Calculated properties

compound  symmetry  case  method  remark  energy relative to the C2/m ordering with 33% unlike pairs [meV per atom]
monoclinic C3Hf8N3  Cm  Cm chemical order, 67% hetero-pairs  BLYP  doubtful: it includes the strain energy of another functional's geometry  -19.12
WMo2N3  Cm  -  optB88-vdW  doubtful: it includes the strain energy of another functional's geometry  0.150